First-principles data

HSE06 on r2SCAN+rVV10 geometries predicts that the (11-20)-oriented 180° domain wall in LiI with the wurtzite structure ((11-20) armchair IDB, εxx = εyy = +3% with z ∥ c) (remark: not checked against measurements) has a domain wall energy density of 17.4 mJ/m² and an activation energy per unit area for moving the entire domain wall one step of 20.8 mJ/m².

DFT-PBEsol gives the 180° domain wall on (21-30) in wurtzite ZnO (an IDB* with a kink every 2½ cells, whose step moves those kinks) (remark: not checked against measurements) a domain wall energy density of 182.4 mJ/m², an activation energy per unit area for moving the entire domain wall one step of 86.8 mJ/m² and a difference in polarization between the domains on either side of the wall of 170.6 μC/cm2.

r2SCAN+rVV10 gives the 180° domain wall on (10-10) in wurtzite GaN (the zigzag inversion boundary IDB*, at +1% biaxial strain across the polar axis) (remark: not checked against measurements) a domain wall energy density of 322.8 mJ/m², an activation energy per unit area for moving the entire domain wall one step of 513.6 mJ/m², a critical electric field for barrier-free rigid-wall translation at 0 K of 26 MV/cm and a difference in polarization between the domains on either side of the wall of 260.7 μC/cm2.

LDA on r2SCAN+rVV10 geometries gives the Pca21-ZrO2 90° domain wall (head-to-tail, (011) plane) (a twin that exchanges b and c, by the operation (-a,c,b)) (remark: not checked against measurements) a domain wall energy density of 522.9 mJ/m² and a domain-wall migration barrier for a one-step shift of the whole wall, with O staying in its cation tetrahedron of 93.3 mJ/m².

r2SCAN on r2SCAN+rVV10 geometries gives the 180° domain wall on (10-10) in wurtzite Al0.500Mg0.250Ti0.250N (the zigzag inversion boundary IDB*, one random arrangement of 216 sites) (remark: not checked against measurements) a domain wall energy density of 163 mJ/m² and a mean domain-wall motion barrier (rigid planar wall, one step) of 278 mJ/m².

DFT (r2SCAN) gives the 180° (010) wall between ferroelectric domains of Pca21 orthorhombic Hf0.5Zr0.5O2 (with the tetragonal pattern reversed and the polar layers in register, which is locally Pbca, cations ordered in planes that alternate along b) (remark: not checked against measurements) a domain wall energy density of -18.9 mJ/m², a domain-wall migration barrier for a one-step shift of the whole wall, with O staying in its cation tetrahedron of 595.4 mJ/m² and a change in polarization across the wall, with oxygen staying in its cation tetrahedron of 104.1 μC/cm2.

r2SCAN on r2SCAN+rVV10 geometries gives the 180° (010) wall between ferroelectric domains of Pca21 orthorhombic Hf0.911Si0.089O2 (tetragonal distortion pattern reversed across the wall, polar layers aligned, Pbca-like at the wall, single random configuration of 168 sites) (remark: not checked against measurements) a domain wall energy density of 35 mJ/m².

r2SCAN+rVV10 predicts that the (31-40)-oriented 180° domain wall in CdSe with the wurtzite structure (IDB*-type boundary kinked every 3½ cells, advancing by displacement of its kinks) (remark: not checked against measurements) has a domain wall energy density of 119.6 mJ/m², an activation energy per unit area for moving the entire domain wall one step of 44.3 mJ/m², a critical electric field for barrier-free rigid-wall translation at 0 K of 17 MV/cm and a difference in polarization between the domains on either side of the wall of 98.0 μC/cm2.

DFT-PBEsol gives the 180° (010) wall between ferroelectric domains of Pca21 orthorhombic HfO2 (tetragonal distortion pattern preserved, polar layers aligned, strain perpendicular to the polar axis of 0% along a and -1.5% along b) (remark: not checked against measurements) a domain wall energy density of 436 mJ/m², a domain-wall migration barrier for a one-step shift of the whole wall, with O staying in its cation tetrahedron of 75.8 mJ/m² and a change in polarization across the wall, with oxygen staying in its cation tetrahedron of 113.5 μC/cm2.

HSE06 on r2SCAN+rVV10 geometries predicts that the (10-10)-oriented 180° domain wall in ZnS with the wurtzite structure (IDB* polarity boundary, zigzag orientation) (remark: not checked against measurements) has a domain wall energy density of 137.3 mJ/m² and an activation energy per unit area for moving the entire domain wall one step of 234.4 mJ/m².

r2SCAN on r2SCAN+rVV10 geometries gives the (11-20)-oriented 180° domain wall in Al0.667Sc0.167Y0.167N with the wurtzite structure (armchair IDB, one randomly generated alloy supercell, N = 240 sites) (remark: not checked against measurements) a domain wall energy density of 187 mJ/m² and a mean domain-wall motion barrier (rigid planar wall, one step) of 139 mJ/m².

HSE06 on r2SCAN+rVV10 geometries gives the 180° domain wall on (10-10) in wurtzite GaP (the zigzag inversion boundary IDB*, at -3% biaxial strain across the polar axis) (remark: not checked against measurements) a domain wall energy density of 282.9 mJ/m² and an activation energy per unit area for moving the entire domain wall one step of 611.3 mJ/m².

r2SCAN+rVV10 gives the (21-30)-oriented 180° domain wall in CuI with the wurtzite structure (IDB*, kink density 1 per 2.5 cells, wall displacement via kink migration, εxx = εyy = +3% with z along the polar axis) (remark: not checked against measurements) a domain wall energy density of 39.5 mJ/m², an activation energy per unit area for moving the entire domain wall one step of 37.6 mJ/m², a critical electric field for barrier-free rigid-wall translation at 0 K of 22 MV/cm and a difference in polarization between the domains on either side of the wall of 49.4 μC/cm2.

LDA on r2SCAN+rVV10 geometries gives the 180° (010) wall between ferroelectric domains of Pca21 orthorhombic Hf0.929Y0.036Nb0.036O2 (tetragonal distortion pattern reversed across the wall, polar layers aligned, Pbca-like at the wall, single random configuration of 168 sites) (remark: not checked against measurements) a domain wall energy density of -49 mJ/m².

r2SCAN+rVV10 predicts that the 180° domain wall on (31-40) in wurtzite InN (an IDB* with a kink every 3½ cells, whose step moves those kinks, at +2% biaxial strain across the polar axis) (remark: not checked against measurements; one structure has almost no gap) has a domain wall energy density of 220.9 mJ/m² and an activation energy per unit area for moving the entire domain wall one step of 77.2 mJ/m².

r2SCAN on r2SCAN+rVV10 geometries gives the 180° (010) wall between ferroelectric domains of Pca21 orthorhombic Hf0.875Zr0.125O2 (tetragonal component conserved, polar layers matched across the boundary, one sample of random alloy disorder on 216 sites) (remark: not checked against measurements) a domain wall energy density of 370 mJ/m² and a mean barrier for the wall to move one step, held flat (with oxygen staying in its cation tetrahedron) of 74 mJ/m².

r2SCAN on r2SCAN+rVV10 geometries predicts that the 180° domain wall on (11-20) in wurtzite Al0.500Sc0.500N (the armchair inversion boundary, one random arrangement of 240 sites) (remark: not checked against measurements) has a domain wall energy density of 123 mJ/m².

PBEsol on r2SCAN+rVV10 geometries gives the (21-30)-oriented 180° domain wall in Al0.750Y0.250N with the wurtzite structure (IDB* structure, kink-kink separation 2.5 cells, kink-mediated wall motion using the existing kinks, one random occupation of 216 sites) (remark: not checked against measurements; a lower form on the path isn't counted) a domain wall energy density of 206 mJ/m².

DFT-PBEsol predicts that the 180° domain wall on (21-30) in wurtzite AlN (an IDB* with a kink every 2½ cells, whose step moves those kinks, at +3% biaxial strain across the polar axis) (remark: not checked against measurements) has a domain wall energy density of 242.7 mJ/m², an activation energy per unit area for moving the entire domain wall one step of 128.9 mJ/m² and a difference in polarization between the domains on either side of the wall of 237.9 μC/cm2.

r2SCAN+rVV10 gives the (21-30)-oriented 180° domain wall in Al0.917Y0.083N with the wurtzite structure (IDB* structure, kink-kink separation 2.5 cells, kink-mediated wall motion using the existing kinks, one random occupation of 216 sites) (remark: not checked against measurements) a domain wall energy density of 268 mJ/m².

r2SCAN+rVV10 predicts that the (10-10)-oriented 180° domain wall in Ga0.833Y0.167N with the wurtzite structure (inversion boundary IDB* with zigzag structure, one sample of random alloy disorder on 216 sites) (remark: not checked against measurements) has a domain wall energy density of 245 mJ/m² and a mean domain-wall motion barrier (rigid planar wall, one step) of 467 mJ/m².

PBEsol on r2SCAN+rVV10 geometries predicts that the 180° domain wall on (010) in polar orthorhombic (Pca21) Hf0.929La0.036Ta0.036O2 (with the tetragonal pattern reversed and the polar layers in register, which is locally Pbca, one random arrangement of 168 sites) (remark: not checked against measurements) has a domain wall energy density of -48 mJ/m².

PBEsol on r2SCAN+rVV10 geometries gives the (11-20)-oriented 180° domain wall in Al0.833Ga0.167N with the wurtzite structure (armchair IDB, one randomly generated alloy supercell, N = 240 sites) (remark: not checked against measurements) a domain wall energy density of 307 mJ/m² and a mean domain-wall motion barrier (rigid planar wall, one step) of 294 mJ/m².

HSE06 on r2SCAN+rVV10 geometries gives the (11-20)-oriented 180° domain wall in Al0.833Sc0.083Y0.083N with the wurtzite structure (armchair IDB, one randomly generated alloy supercell, N = 240 sites) (remark: not checked against measurements) a domain wall energy density of 237 mJ/m² and a mean domain-wall motion barrier (rigid planar wall, one step) of 233 mJ/m².